Calculated properties

With TASK on r2SCAN geometries, we obtain for ZnTe (F-43m) with I on 6.25% of the Te sites (1.1×10²¹ cm⁻³) (periodic array of neutral dopants, at the undoped r2SCAN+rVV10 lattice, no spin-orbit coupling) (remark: the same calculation in HSE06 missed its lab check) a calculated energy gap change of the dopant-free host with an equal number of excess electrons in a homogeneous neutralizing background of -0.040 eV.